| Compound | Space group | System | Theory | ¹¹B quadrupolar coupling constant CQ [MHz] | Spin density integrated over the atom's Voronoi cell [electrons] |
|---|---|---|---|---|---|
| h-BN | P63/mmc | B on N's site next to Si on B's site, at the measured lattice, charge 0, spin 1/2, about Cs symmetry, nucleus: B with 2 B at 1.61 Å and 1 Si at 1.76 Å, part of the defect and with the most spin | r2SCAN on HSE06 geometries | 3.24 | 0.488 |